First-principles data

[ωB97X-D3(BJ)] gaseous Te(NH2)(OtBu)⁻, doublet, anion of: amido(tert-butoxo)tellurium: zero-point energy = 4.050 eV